DFT results

rhombohedral Hg5SSeTe3 (R3m), +1% uniaxial strain along [0001] / r²SCAN (remark: without LO-TO splitting) / highest phonon wavenumber at q = 0 (without LO–TO splitting): 238 cm-1
SrCuIn2Ge (I4mm) / r2SCAN+SOC / average volume per atom: 22.9 Å³/atom